Calculated properties

GaAlBi2 (R3m) was studied in r²SCAN+rVV10, where its electronic density of states at the Fermi level N(E_F) equals 0.007 per eV per atom.

SrZnSbH (P4/nmm) was studied in r²SCAN, where its ⟨V_Bader⟩(Sr) equals 19.6 Å³, its ⟨V_Bader⟩(Zn) equals 16.6 Å³, its ⟨V_Bader⟩(Sb) equals 37.3 Å³ and its ⟨V_Bader⟩(H) equals 12.4 Å³.

Within r²SCAN, FeIrNiZn (I-4m2) is found to have a G of 63.9 GPa, a Young's modulus of 174 GPa, a Poisson's ratio ν of 0.36, a volumetric mass density of 12.2 g/cc, an incompressibility K of 207 GPa and a universal anisotropy of 6.4.

Cs3La3S8U (R-3m) was studied in r²SCAN+rVV10, where its number of electrons in occupied 5p states per Cs atom equals 6.0, its cesium 5p band centre (filled states only, valence band top at zero) equals -9.06 eV, its number of electrons in occupied 5d states per La atom equals 1.7, its number of electrons in occupied 4f states per La atom equals 0.2, its lanthanum 4f band centre (filled states only, valence band top at zero) equals -2.15 eV and its number of electrons in occupied 6d states per U atom equals 2.3.

Cr2O6Si (Pnnm) was studied in r²SCAN+U, where its V_zz at the Cr nucleus equals 5.00 ×10²¹ V/m², its (V_xx − V_yy)/V_zz at the Cr site equals 0.36, its magnitude of the Cr quadrupole coupling constant equals 18.1 MHz, its maximum chromium nuclear quadrupole resonance (NQR) frequency equals 9.27 MHz, its V_zz at the Si nucleus equals -2.75 ×10²¹ V/m² and its (V_xx − V_yy)/V_zz at the Si site equals 0.24.

Within r²SCAN, O8PbS2Zn (R-3) is found to have a m_n* parallel to the (001) plane of 0.86 m_0 and a conduction-band effective mass along c of 1.3 m_0.

Within r²SCAN+rVV10, niobium ditelluride (P63/mmc) is found to have a net magnetization of 0.12 T and a P(E_F) of -30 %.

Co3Ga2Mg (P4/mmm) was studied in r²SCAN, where its free-carrier plasma energy without interband screening equals 3.42 eV, its lowest plasmon energy ħω_pl equals 17.23 eV, its percentage of solar radiation absorbed by an opaque slab equals 46 %, its daylight transmittance of a 10 nm film equals 26 % and its average imaginary part of the interband relative permittivity (800–2500 nm) equals 27.

Within r²SCAN, Pd2RhTe2 (Ibam) is found to have a ħω_p of 3.64 eV, a root-mean-square Fermi velocity of 5.48 ×10⁵ m/s, an interconnect figure of merit ρλ of 21.8 ×10⁻¹⁶ Ω m², a lowest Drude plasma frequency of 3.26 eV, a Drude plasma energy (maximum over directions) of 3.84 eV and a figure of merit ρλ along the optimal transport axis of 17.9 ×10⁻¹⁶ Ω m².

Within HSE06, CaLa2O4 (Pnma) is found to have a calculated energy gap of 4.52 eV.

Within r²SCAN+rVV10, In3Se3Te (R-3) is found to have a reflectance at a wavelength of 450 nm of 34 %, a reflectance at a wavelength of 550 nm of 31 %, a reflectance at a wavelength of 633 nm of 28 % and a reflectance at a wavelength of 650 nm of 28 %.

Within r²SCAN, CoHf2Pd (C2/m) is found to have an atomic volume of 17.0 Å3/atom.

CoO4Zn3 (Pmn21) was studied in r²SCAN+U, where its ⟨V_Bader⟩(Zn) equals 10.5 Å³, its ⟨V_Bader⟩(Co) equals 11.1 Å³ and its ⟨V_Bader⟩(O) equals 13.1 Å³.

Within r²SCAN, Rh3IrZn (C2/m) is found to have a number of electrons in occupied 4d states per Rh atom of 8.3, an occupied Rh 4d band center relative to the Fermi level of -2.91 eV, a number of electrons in occupied 5d states per Ir atom of 7.8, an occupied Ir 5d band center relative to the Fermi level of -3.74 eV, a number of electrons in occupied 3d states per Zn atom of 10 and an occupied Zn 3d band center relative to the Fermi level of -7.20 eV.

Ga3LaZn3 (P21/m) was studied in r²SCAN, where its colour parameter L* equals 84, its CIELAB a* (+ red, − green) equals 0.00, its CIELAB b* equals 0.00 and its C*_ab equals 0.00.

Within r²SCAN, AsFeTe (P21) is found to have a calculated energy gap of 0.70 eV.